Relaxed structures from a DFT study of Sc at the coincidence interface of Mo(001) with TiN(001)

They can include metastable forms and reference structures, such as a clean host or a free molecule. Learned potentials proposed many of the starting structures, and made any amorphous part.

A periodic cell (Mo73N36ScTi36), relaxed in r2SCAN with the first 26 atoms held:
146
Lattice="6.3013 6.3013 0 -6.3013 6.3013 0 -0.3913 -0.3913 23.6406" pbc="T T T"
Ti 0.128 2.231 19.224
N -2.032 6.373 19.151
Ti 2.118 4.221 19.257
N -4.114 4.291 19.339
Ti 0.077 6.375 19.267
Ti -2.03 8.482 19.267
Ti 2.101 8.51 19.252
Ti 0.106 10.506 19.252
Ti -2.035 4.213 19.351
N 0.045 4.298 19.352
N 4.235 4.281 19.358
N 2.178 6.338 19.358
Ti -4.191 6.37 19.351
Ti 4.269 6.372 19.354
N 0.043 8.448 19.354
N -4.107 8.45 19.352
N 0.029 0.049 19.465
N -2.054 2.132 19.465
Mo -3.588 4.816 21.495
Mo -0.289 4.812 21.5
Mo 2.977 5.08 21.509
Mo -3.592 8.115 21.5
Mo -0.277 8.128 21.508
Mo -0.518 1.585 21.584
Mo 3.044 7.966 21.555
Mo -0.438 11.449 21.555
Mo 0.069 2.172 0.987
Mo -3.087 5.318 0.972
Mo 0.056 5.323 0.965
Mo 3.196 5.298 0.975
Mo -3.079 8.459 0.967
Mo 0.049 8.454 0.965
Mo 3.191 8.469 0.988
Mo 0.066 11.595 0.988
Mo -1.519 3.744 2.511
Mo 1.635 3.738 2.502
Mo -4.661 6.885 2.511
Mo -1.516 6.887 2.5
Mo 1.625 6.885 2.518
Mo -1.519 10.029 2.518
Mo 1.632 10.035 2.527
Mo 4.781 6.884 2.558
Mo 0.059 2.162 4.106
Mo -3.092 5.312 4.127
Mo 0.058 5.319 4.114
Mo 3.208 5.31 4.128
Mo -3.086 8.462 4.114
Mo 0.058 8.461 4.118
Mo 3.202 8.463 4.123
Mo 0.059 11.605 4.123
Mo -1.52 3.74 5.64
Mo 1.638 3.742 5.637
Mo -4.666 6.883 5.64
Mo -1.518 6.887 5.687
Mo 1.636 6.887 5.689
Mo 4.779 6.881 5.656
Mo -1.518 10.04 5.691
Mo 1.633 10.037 5.692
Mo 0.059 2.162 7.207
Mo 0.057 8.462 7.227
Mo -3.089 5.313 7.281
Mo 3.21 5.311 7.277
Mo 0.059 5.352 7.266
Mo -3.052 8.463 7.264
Mo 3.17 8.463 7.264
Mo 0.061 11.576 7.266
Mo -1.458 3.683 8.665
Mo 1.581 3.681 8.662
Mo -4.72 6.946 8.664
Mo 4.838 6.942 8.668
Mo -1.578 6.827 8.881
Mo 1.698 6.82 8.878
Mo -1.584 10.102 8.88
Mo 1.703 10.105 8.875
Mo 0.068 8.47 9.993
Sc 0.059 2.161 10.635
Mo 0.061 5.617 10.589
Mo -2.793 8.464 10.584
Mo 2.91 8.46 10.582
Mo 0.059 11.316 10.578
Mo -2.181 4.395 10.993
Mo 2.293 4.398 10.996
Mo -4.011 6.223 10.996
Mo 4.125 6.225 11.002
Ti 0.059 8.461 12.63
N 0.058 6.34 12.818
N -2.063 8.462 12.815
N 2.179 8.459 12.834
N 0.056 10.582 12.836
N 0.054 2.156 12.936
Ti 0.058 0.101 13.009
Ti -2.001 2.161 13.01
Ti 2.115 2.163 13.013
Ti -4.212 4.191 13.003
Ti 0.06 4.217 13.012
N -2.053 4.271 13.02
N 2.169 4.271 13.028
N -4.134 6.352 13.021
Ti -1.976 6.428 12.992
Ti 2.094 6.428 13.004
N 4.25 6.353 13.033
Ti -1.976 10.497 13.002
Ti -2.042 4.257 15.044
Ti -4.147 6.361 15.044
N -2.044 6.36 15.041
N 0.06 8.463 15.024
N -2.056 2.16 15.101
Ti 0.058 2.162 15.122
N -4.142 4.263 15.071
N 0.056 4.275 15.089
Ti 2.156 4.259 15.062
N 4.26 4.264 15.072
N -6.244 6.349 15.102
Ti 0.061 6.386 15.051
N 2.161 6.363 15.072
Ti 4.263 6.364 15.062
N -4.129 8.46 15.088
Ti -2.017 8.465 15.051
Ti 2.133 8.464 15.078
Ti 0.058 10.537 15.078
N 0.056 2.16 17.2
N -2.044 4.25 17.21
Ti -4.126 4.279 17.185
Ti 0.039 4.282 17.201
N 2.159 4.262 17.187
Ti 4.26 4.288 17.202
N -4.155 6.361 17.21
Ti -2.051 6.355 17.188
N 0.065 6.365 17.182
Ti 2.184 6.363 17.202
N 4.263 6.367 17.229
Ti -4.124 8.443 17.2
Ti 0.046 8.45 17.2
N -2.04 8.47 17.181
N 2.158 8.463 17.185
N 0.059 10.562 17.185
Ti 0.041 0.057 17.251
Ti -2.047 2.144 17.252
Mo -1.912 6.493 22.942
Mo 1.242 3.345 22.982
Mo -1.909 3.369 23.02
Mo -5.037 6.496 23.019
Mo 1.223 6.498 22.984
Mo -1.906 9.628 22.984
Mo 1.233 9.636 22.995
Mo 4.384 6.488 23.168

A periodic cell (Mo73N36ScTi36), relaxed in r2SCAN with the first 26 atoms held:
146
Lattice="6.3013 6.3013 0 -6.3013 6.3013 0 -0.3913 -0.3913 23.6406" pbc="T T T"
Ti 0.128 2.231 19.224
N -2.032 6.373 19.151
Ti 2.118 4.221 19.257
N -4.114 4.291 19.339
Ti 0.077 6.375 19.267
Ti -2.03 8.482 19.267
Ti 2.101 8.51 19.252
Ti 0.106 10.506 19.252
Ti -2.035 4.213 19.351
N 0.045 4.298 19.352
N 4.235 4.281 19.358
N 2.178 6.338 19.358
Ti -4.191 6.37 19.351
Ti 4.269 6.372 19.354
N 0.043 8.448 19.354
N -4.107 8.45 19.352
N 0.029 0.049 19.465
N -2.054 2.132 19.465
Mo -3.588 4.816 21.495
Mo -0.289 4.812 21.5
Mo 2.977 5.08 21.509
Mo -3.592 8.115 21.5
Mo -0.277 8.128 21.508
Mo -0.518 1.585 21.584
Mo 3.044 7.966 21.555
Mo -0.438 11.449 21.555
Mo 0.067 2.168 0.991
Mo -3.09 5.313 0.98
Mo 0.054 5.317 0.968
Mo 3.194 5.294 0.981
Mo -3.083 8.456 0.97
Mo 0.047 8.45 0.977
Mo 3.189 8.465 0.991
Mo 0.063 11.592 0.991
Mo -1.523 3.74 2.522
Mo 1.633 3.732 2.513
Mo -4.663 6.878 2.521
Mo -1.519 6.882 2.499
Mo 1.622 6.879 2.52
Mo -1.522 10.024 2.52
Mo 1.628 10.029 2.528
Mo 4.777 6.878 2.568
Mo 0.055 2.156 4.116
Mo -3.097 5.305 4.144
Mo 0.053 5.315 4.119
Mo 3.203 5.302 4.144
Mo -3.086 8.455 4.12
Mo 0.053 8.454 4.148
Mo 3.195 8.456 4.129
Mo 0.054 11.596 4.129
Mo -1.532 3.738 5.661
Mo 1.639 3.739 5.658
Mo -4.664 6.868 5.66
Mo -1.519 6.882 5.686
Mo 1.626 6.881 5.691
Mo 4.767 6.866 5.675
Mo -1.519 10.027 5.693
Mo 1.623 10.024 5.694
Mo 0.053 2.152 7.181
Mo -3.096 5.303 7.306
Mo 0.054 5.334 7.268
Mo 3.204 5.301 7.302
Mo -3.064 8.453 7.268
Mo 0.051 8.451 7.324
Mo 3.171 8.454 7.27
Mo 0.054 11.571 7.271
Mo -1.425 3.631 8.706
Mo 1.534 3.629 8.705
Mo -4.771 6.975 8.706
Mo 4.875 6.974 8.71
Mo -1.577 6.823 8.867
Mo 1.682 6.822 8.869
Mo -1.575 10.08 8.874
Mo 1.68 10.078 8.872
Mo 0.056 5.468 10.435
Mo -2.926 8.457 10.439
Mo 3.031 8.456 10.444
Sc 0.046 8.433 10.49
Mo 0.055 11.426 10.452
Mo 0.053 2.146 10.585
Mo -2.193 4.396 10.998
Mo 2.298 4.399 11
Mo -4.011 6.217 11.001
Mo 4.119 6.218 11.009
N 0.058 6.393 12.757
N -2.015 8.463 12.759
N 2.135 8.461 12.784
N 0.056 10.542 12.787
N 0.054 2.158 12.883
Ti 0.055 0.093 12.954
Ti -2.011 2.16 12.951
Ti 2.12 2.162 12.956
Ti -4.217 4.187 12.967
Ti 0.058 4.223 12.952
N -2.045 4.262 13.009
N 2.159 4.262 13.017
N -4.144 6.361 13.012
Ti -1.967 6.437 12.95
Ti 2.084 6.433 12.96
N 4.257 6.361 13.025
Ti -1.973 10.488 12.961
Ti 0.061 8.468 13.191
Ti -2.048 4.263 15.028
Ti 2.163 4.266 15.048
Ti -4.142 6.356 15.029
N -2.042 6.364 15.033
Ti 4.253 6.357 15.049
N 0.057 0.062 15.077
N -2.042 2.161 15.075
Ti 0.055 2.159 15.112
N 2.156 2.159 15.061
N -4.143 4.262 15.065
N 0.056 4.26 15.06
N 4.26 4.263 15.065
Ti 0.062 6.338 15.067
N 2.159 6.365 15.064
Ti -2.066 8.467 15.067
N 0.058 8.464 15.109
Ti 2.185 8.462 15.092
Ti 0.057 10.59 15.094
Ti 0.045 8.449 17.148
Ti 0.039 0.063 17.249
Ti -2.041 2.143 17.249
N 0.058 2.163 17.183
N -2.043 4.249 17.202
Ti -4.118 4.286 17.197
Ti 0.038 4.28 17.196
N 2.158 4.262 17.18
Ti 4.253 4.297 17.216
Ti -2.058 6.347 17.194
N -4.157 6.362 17.203
N 0.065 6.359 17.186
Ti 2.193 6.358 17.216
N 4.264 6.368 17.223
Ti -4.127 8.443 17.195
N -2.046 8.471 17.186
N 2.164 8.463 17.19
N 0.058 10.569 17.191
Mo -1.914 6.49 22.939
Mo 1.241 3.343 22.988
Mo -1.91 3.365 23.024
Mo -5.039 6.492 23.024
Mo 1.219 6.496 22.983
Mo -1.907 9.624 22.984
Mo 1.23 9.631 22.994
Mo 4.382 6.485 23.172

A periodic cell (Mo73N36ScTi36), relaxed in r2SCAN with the first 26 atoms held:
146
Lattice="6.3013 6.3013 0 -6.3013 6.3013 0 -0.3913 -0.3913 23.6406" pbc="T T T"
Ti 0.128 2.231 19.224
N -2.032 6.373 19.151
Ti 2.118 4.221 19.257
N -4.114 4.291 19.339
Ti 0.077 6.375 19.267
Ti -2.03 8.482 19.267
Ti 2.101 8.51 19.252
Ti 0.106 10.506 19.252
Ti -2.035 4.213 19.351
N 0.045 4.298 19.352
N 4.235 4.281 19.358
N 2.178 6.338 19.358
Ti -4.191 6.37 19.351
Ti 4.269 6.372 19.354
N 0.043 8.448 19.354
N -4.107 8.45 19.352
N 0.029 0.049 19.465
N -2.054 2.132 19.465
Mo -3.588 4.816 21.495
Mo -0.289 4.812 21.5
Mo 2.977 5.08 21.509
Mo -3.592 8.115 21.5
Mo -0.277 8.128 21.508
Mo -0.518 1.585 21.584
Mo 3.044 7.966 21.555
Mo -0.438 11.449 21.555
Mo 0.068 2.201 0.978
Mo -3.087 5.348 0.96
Mo 3.194 5.326 0.963
Mo 0.054 5.351 0.956
Mo -3.083 8.491 0.959
Mo 0.049 8.484 0.96
Mo 3.191 8.501 0.979
Mo 0.066 11.626 0.981
Mo -1.52 3.787 2.503
Mo 1.633 3.78 2.496
Mo -4.662 6.928 2.51
Mo -1.518 6.932 2.477
Mo 1.626 6.929 2.494
Mo -1.52 10.074 2.505
Mo 1.631 10.081 2.515
Mo 4.782 6.929 2.558
Mo 0.059 2.217 4.093
Mo -3.094 5.372 4.099
Mo 0.057 5.375 4.1
Mo 3.206 5.368 4.1
Mo -3.091 8.52 4.104
Mo 0.056 8.522 4.106
Mo 3.204 8.522 4.113
Mo 0.057 11.663 4.112
Mo -1.518 3.816 5.63
Mo 1.632 3.817 5.63
Mo -4.667 6.953 5.643
Mo -1.518 6.961 5.628
Mo 1.633 6.96 5.631
Mo 4.777 6.953 5.661
Mo -1.522 10.118 5.671
Mo 1.635 10.115 5.675
Mo 0.058 2.244 7.171
Mo -3.086 5.396 7.237
Mo 0.058 5.437 7.24
Mo 3.203 5.393 7.237
Mo -3.06 8.541 7.241
Mo 0.055 8.547 7.216
Mo 3.177 8.541 7.242
Mo 0.058 11.677 7.247
Mo -1.411 3.723 8.726
Mo 1.533 3.718 8.728
Mo -1.615 6.943 8.722
Mo 1.732 6.943 8.719
Mo -4.759 7.106 8.739
Mo 4.876 7.108 8.748
Mo -1.65 10.227 8.821
Mo 1.769 10.228 8.825
Mo 0.058 8.763 10.044
Mo 0.057 11.485 10.351
Mo 0.06 2.285 10.518
Sc 0.062 5.847 10.677
Mo -2.408 8.4 10.872
Mo 2.51 8.392 10.883
Mo -2.279 4.24 10.993
Mo 2.394 4.244 10.996
Mo -3.895 6.259 10.958
Mo 4.001 6.265 10.965
Ti 0.059 8.419 12.847
Ti 0.056 0.066 12.923
N 0.055 2.129 12.886
N 0.057 6.311 12.914
N -2.052 8.427 12.936
N 0.055 10.561 12.914
Ti -1.987 2.13 13.01
Ti 2.099 2.132 13.013
Ti -4.238 4.213 13.003
N -2.047 4.217 13.031
Ti 0.06 4.186 13.005
N 2.162 4.218 13.041
N -4.144 6.334 13
Ti -1.985 6.337 13.026
Ti 2.102 6.336 13.039
N 4.259 6.334 13.013
N 2.168 8.426 12.955
Ti -1.95 10.519 13
Ti -4.159 6.338 15.049
Ti -2.023 8.443 15.036
N 0.058 8.444 15.04
N -2.051 2.137 15.1
Ti 0.057 2.135 15.127
N -4.143 4.242 15.078
Ti -2.043 4.23 15.053
N 0.056 4.236 15.088
Ti 2.156 4.233 15.073
N -6.244 6.339 15.081
N -2.051 6.336 15.064
Ti 0.061 6.345 15.074
N 2.166 6.339 15.093
Ti 4.271 6.343 15.07
N -4.134 8.437 15.088
Ti 2.139 8.441 15.061
N -2.04 10.544 15.078
Ti 0.058 10.543 15.114
N 0.056 2.148 17.193
N -2.045 4.238 17.214
Ti -4.126 4.272 17.2
Ti 0.038 4.268 17.209
N 2.159 4.251 17.191
Ti 4.26 4.284 17.216
Ti -2.053 6.339 17.198
N -4.156 6.35 17.209
N 0.065 6.353 17.199
Ti 2.187 6.351 17.22
N 4.264 6.356 17.228
Ti -4.124 8.432 17.201
Ti 0.047 8.439 17.199
N -2.041 8.461 17.183
N 2.158 8.453 17.186
N 0.058 10.556 17.2
Ti 0.04 0.052 17.263
Ti -2.048 2.131 17.251
Mo -1.912 6.508 22.93
Mo -1.909 3.383 23.015
Mo 1.243 3.361 22.979
Mo -5.038 6.511 23.017
Mo 1.222 6.513 22.973
Mo -1.906 9.642 22.978
Mo 1.23 9.652 22.989
Mo 4.384 6.501 23.168

A periodic cell (Mo73N36ScTi36), relaxed in r2SCAN with the first 26 atoms held:
146
Lattice="6.3013 6.3013 0 -6.3013 6.3013 0 -0.3913 -0.3913 23.6406" pbc="T T T"
Ti 0.128 2.231 19.224
N -2.032 6.373 19.151
Ti 2.118 4.221 19.257
N -4.114 4.291 19.339
Ti 0.077 6.375 19.267
Ti -2.03 8.482 19.267
Ti 2.101 8.51 19.252
Ti 0.106 10.506 19.252
Ti -2.035 4.213 19.351
N 0.045 4.298 19.352
N 4.235 4.281 19.358
N 2.178 6.338 19.358
Ti -4.191 6.37 19.351
Ti 4.269 6.372 19.354
N 0.043 8.448 19.354
N -4.107 8.45 19.352
N 0.029 0.049 19.465
N -2.054 2.132 19.465
Mo -3.588 4.816 21.495
Mo -0.289 4.812 21.5
Mo 2.977 5.08 21.509
Mo -3.592 8.115 21.5
Mo -0.277 8.128 21.508
Mo -0.518 1.585 21.584
Mo 3.044 7.966 21.555
Mo -0.438 11.449 21.555
Mo 0.038 2.171 0.981
Mo -3.118 5.317 0.962
Mo 0.022 5.321 0.957
Mo 3.164 5.296 0.963
Mo -3.112 8.459 0.962
Mo 0.016 8.451 0.959
Mo 3.16 8.467 0.98
Mo 0.033 11.595 0.981
Mo -1.565 3.742 2.504
Mo 1.589 3.735 2.502
Mo -4.706 6.884 2.512
Mo -1.564 6.885 2.489
Mo 1.579 6.882 2.496
Mo -1.567 10.028 2.507
Mo 1.585 10.033 2.504
Mo 4.736 6.882 2.552
Mo 0.004 2.16 4.093
Mo -3.154 5.309 4.102
Mo -0.004 5.312 4.104
Mo 3.145 5.305 4.102
Mo -3.146 8.459 4.107
Mo -0.006 8.458 4.107
Mo 3.142 8.46 4.109
Mo -0.003 11.606 4.113
Mo -1.599 3.732 5.632
Mo 1.565 3.738 5.644
Mo -4.737 6.879 5.645
Mo 1.558 6.883 5.633
Mo 4.699 6.883 5.648
Mo 1.556 10.032 5.637
Mo -1.598 6.881 5.67
Mo -1.598 10.039 5.674
Mo -0.025 2.157 7.172
Mo -3.176 5.303 7.239
Mo -0.02 5.341 7.243
Mo 3.124 5.311 7.237
Mo -0.033 8.457 7.219
Mo 3.083 8.458 7.24
Mo -0.02 11.577 7.244
Mo -3.156 8.459 7.251
Mo -1.498 3.63 8.729
Mo 1.418 3.639 8.744
Mo 1.581 6.786 8.723
Mo -4.882 6.979 8.742
Mo 4.808 6.985 8.733
Mo 1.58 10.131 8.725
Mo -1.71 6.75 8.828
Mo -1.71 10.166 8.826
Mo -0.241 8.458 10.043
Mo -2.957 8.461 10.37
Mo -0.072 2.157 10.523
Sc 2.675 8.46 10.679
Mo 0.132 5.994 10.873
Mo 0.128 10.929 10.873
Mo -2.026 4.487 10.996
Mo 2.259 4.515 10.959
Mo -4.046 6.105 10.959
Mo 4.274 6.132 11.005
Ti 0.102 8.465 12.845
N 0.082 2.158 12.886
Ti 2.149 2.163 12.933
N 0.093 6.353 12.937
N -2.042 8.463 12.877
N 2.211 8.46 12.929
N 0.092 10.573 12.949
Ti 0.087 0.117 13.009
Ti -1.972 2.16 13.002
Ti -4.122 4.202 13.038
Ti 0.09 4.201 13.012
N -1.999 4.264 13.032
N 2.187 4.262 13.009
N -4.116 6.361 13.001
Ti 2.183 6.418 13.036
N 4.303 6.359 13.046
Ti -1.995 6.455 12.993
Ti -1.997 10.472 13.001
Ti -4.126 6.37 15.048
N -2.023 6.362 15.049
Ti 0.082 6.38 15.039
N 0.078 8.463 15.037
N -2.018 2.16 15.101
Ti 0.083 2.161 15.126
N -4.118 4.268 15.093
Ti -2.016 4.258 15.054
N 0.079 4.27 15.088
Ti 2.179 4.251 15.069
N -6.221 6.354 15.101
N 2.183 6.358 15.093
Ti 4.289 6.362 15.073
N -4.12 8.461 15.067
Ti -2.023 8.468 15.085
Ti 2.172 8.464 15.096
Ti 0.078 10.546 15.059
N -2.021 10.564 15.079
N 0.068 2.16 17.192
N -2.033 4.25 17.213
Ti -4.111 4.282 17.204
Ti 0.05 4.282 17.201
N 2.169 4.262 17.187
Ti 4.268 4.288 17.216
N -4.146 6.362 17.209
Ti -2.045 6.357 17.194
N 0.076 6.365 17.184
Ti 2.201 6.362 17.221
N 4.274 6.367 17.232
Ti -4.117 8.442 17.208
N -2.032 8.47 17.195
Ti 0.055 8.451 17.198
N 2.171 8.463 17.2
N 0.069 10.563 17.185
Ti 0.05 0.057 17.252
Ti -2.032 2.143 17.262
Mo -1.931 6.493 22.937
Mo 1.226 3.341 22.981
Mo -1.926 3.368 23.016
Mo -5.052 6.497 23.02
Mo 1.205 6.496 22.972
Mo -1.924 9.627 22.979
Mo 1.214 9.637 22.985
Mo 4.366 6.488 23.165

A periodic cell (Mo73N36ScTi36), relaxed in r2SCAN with the first 26 atoms held:
146
Lattice="6.3013 6.3013 0 -6.3013 6.3013 0 -0.3913 -0.3913 23.6406" pbc="T T T"
Ti 0.128 2.231 19.224
N -2.032 6.373 19.151
Ti 2.118 4.221 19.257
N -4.114 4.291 19.339
Ti 0.077 6.375 19.267
Ti -2.03 8.482 19.267
Ti 2.101 8.51 19.252
Ti 0.106 10.506 19.252
Ti -2.035 4.213 19.351
N 0.045 4.298 19.352
N 4.235 4.281 19.358
N 2.178 6.338 19.358
Ti -4.191 6.37 19.351
Ti 4.269 6.372 19.354
N 0.043 8.448 19.354
N -4.107 8.45 19.352
N 0.029 0.049 19.465
N -2.054 2.132 19.465
Mo -3.588 4.816 21.495
Mo -0.289 4.812 21.5
Mo 2.977 5.08 21.509
Mo -3.592 8.115 21.5
Mo -0.277 8.128 21.508
Mo -0.518 1.585 21.584
Mo 3.044 7.966 21.555
Mo -0.438 11.449 21.555
Mo 0.067 2.17 0.985
Mo -3.088 5.317 0.965
Mo 0.055 5.32 0.962
Mo 3.194 5.296 0.974
Mo -3.083 8.459 0.963
Mo 0.047 8.451 0.964
Mo 3.189 8.467 0.989
Mo 0.063 11.594 0.989
Mo -1.521 3.744 2.516
Mo 1.632 3.735 2.52
Mo -4.661 6.882 2.516
Mo -1.519 6.885 2.502
Mo 1.622 6.882 2.52
Mo -1.521 10.026 2.519
Mo 1.628 10.032 2.531
Mo 4.778 6.882 2.567
Mo 0.056 2.159 4.108
Mo -3.094 5.31 4.092
Mo 0.051 5.319 4.101
Mo 3.202 5.305 4.128
Mo -3.086 8.456 4.102
Mo 0.05 8.455 4.121
Mo 3.194 8.459 4.128
Mo 0.054 11.597 4.127
Mo -1.521 3.733 5.65
Mo -4.673 6.882 5.649
Mo 1.639 3.743 5.675
Mo -1.524 6.88 5.692
Mo 1.636 6.882 5.688
Mo 4.766 6.869 5.678
Mo -1.522 10.04 5.688
Mo 1.632 10.036 5.691
Mo 0.047 2.151 7.179
Mo -3.131 5.272 7.178
Mo 0.082 5.315 7.231
Mo -3.089 8.486 7.231
Mo 0.067 8.472 7.235
Mo 3.211 5.311 7.283
Mo 3.17 8.447 7.275
Mo 0.044 11.576 7.276
Mo -1.384 3.606 8.737
Mo 1.51 3.612 8.742
Mo -4.798 7.019 8.736
Mo 4.909 7.012 8.741
Mo 1.713 6.781 8.864
Mo -1.619 10.115 8.866
Mo 1.758 10.16 8.868
Sc -1.712 6.693 8.956
Mo 0.104 8.503 9.968
Mo 0.057 2.156 10.562
Mo 2.836 8.46 10.626
Mo 0.058 11.241 10.625
Mo 0.113 5.648 10.689
Mo -2.764 8.516 10.682
Mo -2.17 4.345 11.014
Mo 2.301 4.406 11.008
Mo -4.058 6.232 11.014
Mo 4.141 6.242 11.012
Ti 0.056 8.459 12.53
N 0.059 6.353 12.834
N -2.051 8.462 12.831
N 2.167 8.46 12.847
N 0.057 10.57 12.848
N 0.056 2.158 12.909
Ti 0.057 0.117 12.989
Ti -1.986 2.159 12.989
Ti 2.1 2.168 12.993
Ti -4.204 4.199 13.019
Ti 0.066 4.201 12.993
N -2.042 4.262 13.034
N 2.168 4.27 13.045
N -4.143 6.362 13.035
Ti -1.987 6.417 12.986
Ti 2.109 6.424 13.019
N 4.259 6.361 13.038
Ti -1.979 10.512 13.018
N -2.043 6.361 15.038
Ti 0.061 6.391 15.046
Ti -2.012 8.465 15.045
N 0.061 8.464 15.039
N -2.053 2.161 15.096
Ti 0.06 2.162 15.131
N -4.14 4.265 15.076
Ti -2.039 4.256 15.056
N 0.058 4.276 15.083
Ti 2.156 4.258 15.081
N 4.262 4.267 15.077
N -6.243 6.352 15.097
Ti -4.148 6.364 15.056
N 2.164 6.365 15.077
Ti 4.266 6.367 15.074
N -4.128 8.462 15.082
Ti 2.131 8.466 15.079
Ti 0.061 10.536 15.078
Ti 0.041 0.058 17.249
Ti -2.045 2.144 17.248
N 0.058 2.161 17.195
Ti -4.124 4.28 17.18
N -2.044 4.251 17.212
Ti 0.038 4.285 17.201
N 2.159 4.263 17.191
Ti 4.261 4.287 17.199
N -4.154 6.361 17.212
Ti -2.048 6.357 17.187
N 0.065 6.366 17.182
Ti 2.183 6.364 17.199
N 4.263 6.367 17.231
Ti -4.121 8.442 17.2
N -2.039 8.471 17.181
Ti 0.046 8.45 17.206
N 2.159 8.464 17.187
N 0.06 10.563 17.187
Mo 1.241 3.344 22.99
Mo -1.91 3.368 23.024
Mo -5.037 6.496 23.023
Mo -1.912 6.493 22.95
Mo 1.222 6.497 22.985
Mo -1.907 9.628 22.986
Mo 1.232 9.636 22.998
Mo 4.383 6.486 23.174

A periodic cell (Mo73N36ScTi36), relaxed in r2SCAN with the first 26 atoms held:
146
Lattice="6.3013 6.3013 0 -6.3013 6.3013 0 -0.3913 -0.3913 23.6406" pbc="T T T"
Ti 0.128 2.231 19.224
N -2.032 6.373 19.151
Ti 2.118 4.221 19.257
N -4.114 4.291 19.339
Ti 0.077 6.375 19.267
Ti -2.03 8.482 19.267
Ti 2.101 8.51 19.252
Ti 0.106 10.506 19.252
Ti -2.035 4.213 19.351
N 0.045 4.298 19.352
N 4.235 4.281 19.358
N 2.178 6.338 19.358
Ti -4.191 6.37 19.351
Ti 4.269 6.372 19.354
N 0.043 8.448 19.354
N -4.107 8.45 19.352
N 0.029 0.049 19.465
N -2.054 2.132 19.465
Mo -3.588 4.816 21.495
Mo -0.289 4.812 21.5
Mo 2.977 5.08 21.509
Mo -3.592 8.115 21.5
Mo -0.277 8.128 21.508
Mo -0.518 1.585 21.584
Mo 3.044 7.966 21.555
Mo -0.438 11.449 21.555
Mo 0.07 2.17 0.984
Mo -3.086 5.317 0.972
Mo 0.056 5.32 0.961
Mo 3.196 5.295 0.966
Mo -3.079 8.457 0.968
Mo 0.05 8.452 0.964
Mo 3.193 8.469 0.984
Mo 0.067 11.594 0.988
Mo -1.518 3.743 2.528
Mo 1.636 3.737 2.508
Mo -4.659 6.882 2.519
Mo -1.515 6.886 2.502
Mo 1.627 6.883 2.521
Mo -1.517 10.027 2.522
Mo 1.632 10.032 2.528
Mo 4.782 6.883 2.563
Mo 0.061 2.161 4.108
Mo -3.09 5.309 4.127
Mo 0.061 5.32 4.1
Mo 3.206 5.308 4.091
Mo -3.081 8.458 4.119
Mo 0.061 8.455 4.122
Mo 3.198 8.459 4.11
Mo 0.061 11.599 4.127
Mo 1.637 3.735 5.647
Mo -1.524 3.742 5.676
Mo -4.656 6.872 5.661
Mo -1.521 6.884 5.684
Mo 1.64 6.881 5.695
Mo 4.785 6.882 5.665
Mo -1.518 10.039 5.687
Mo 1.635 10.039 5.691
Mo 0.068 2.152 7.179
Mo 0.033 5.315 7.23
Mo 3.248 5.268 7.172
Mo 0.044 8.472 7.237
Mo 3.205 8.486 7.231
Mo -3.095 5.316 7.284
Mo -3.054 8.449 7.275
Mo 0.072 11.576 7.276
Mo -1.392 3.615 8.742
Mo 1.503 3.605 8.738
Mo -4.792 7.014 8.736
Mo 4.916 7.019 8.741
Mo -1.596 6.788 8.867
Mo 1.739 10.122 8.862
Mo -1.641 10.158 8.872
Sc 1.836 6.683 8.953
Mo 0.034 8.5 9.966
Mo 0.054 2.156 10.564
Mo -2.721 8.463 10.622
Mo 0.06 11.243 10.621
Mo 0.01 5.648 10.687
Mo 2.875 8.513 10.686
Mo 2.287 4.348 11.016
Mo -2.184 4.401 11.008
Mo -4.025 6.24 11.004
Mo 4.174 6.235 11.021
Ti 0.068 8.457 12.527
N 0.06 6.353 12.834
N -2.048 8.462 12.827
N 2.17 8.46 12.846
N 0.058 10.57 12.845
N 0.057 2.157 12.909
Ti 0.059 0.116 12.989
Ti -1.984 2.165 12.992
Ti 2.101 2.162 12.992
Ti -4.206 4.207 13.019
Ti 0.056 4.201 12.993
N -2.05 4.269 13.037
N 2.16 4.262 13.043
N -4.141 6.36 13.025
Ti -1.988 6.425 13.007
Ti 2.108 6.416 12.997
N 4.26 6.363 13.047
Ti -1.979 10.503 13.018
N -2.045 6.362 15.048
Ti 0.061 6.391 15.045
N 0.06 8.464 15.037
N -2.055 2.162 15.096
Ti 0.058 2.163 15.131
N -4.142 4.265 15.076
Ti -2.041 4.257 15.064
N 0.056 4.275 15.083
Ti 2.154 4.257 15.073
N 4.26 4.266 15.077
N -6.243 6.352 15.096
Ti -4.149 6.364 15.054
N 2.161 6.363 15.068
Ti 4.265 6.366 15.076
N -4.13 8.461 15.083
Ti -2.013 8.467 15.054
Ti 2.13 8.464 15.07
Ti 0.058 10.535 15.079
Ti 0.041 0.058 17.249
Ti -2.048 2.143 17.248
N 0.055 2.161 17.195
Ti -4.127 4.278 17.181
N -2.044 4.25 17.213
Ti 0.039 4.285 17.201
N 2.159 4.264 17.19
Ti 4.26 4.288 17.197
N -4.155 6.361 17.212
Ti -2.049 6.357 17.186
N 0.066 6.366 17.182
Ti 2.183 6.365 17.201
N 4.262 6.366 17.231
Ti -4.124 8.443 17.199
Ti 0.046 8.45 17.206
N -2.039 8.471 17.184
N 2.158 8.463 17.184
N 0.059 10.563 17.187
Mo -1.913 6.492 22.944
Mo 1.241 3.345 22.987
Mo -1.909 3.367 23.026
Mo -5.037 6.496 23.023
Mo 1.223 6.498 22.991
Mo -1.906 9.627 22.987
Mo 1.233 9.637 22.996
Mo 4.385 6.487 23.173
